Q: What does DFT (r2SCAN) give for the (10-10) surface of YRhZn [P-62m] (18.3 Å film)?
A: The E_surf is 1.4 J/m^2.

Task: estimate the PET-OMat-S (machine-learned potential) result for the tetragonal copper silicide Cu4Si (110) surface [I4/m] (thickness t = 4.0 Å).
Answer: E_surf 1.7 J/m^2